DFT results

Compound; System; Theory; Remark; Quadrupole coupling C_Q of ¹¹⁵In [MHz]; Field-gradient asymmetry η
a-In–Ga–Zn–O with cation ratio In:Ga:Zn = 3:1:1; "In atom (bonded to 5 O and 1 H; to 6 O without the defect; 1.93 Å from the defect) at an O vacancy holding two H (charge 0; as two H on metals; the missing O was bonded to 2 In and 2 Zn; nearest metals Zn at 1.9 Å, In at 2.2 Å, Zn at 2.5 Å, In at 2.5 Å and Zn at 3.0 Å)"; r²SCAN; "such values missed their lab check, which had only other elements; a learned potential made the glass"; -136; 0.69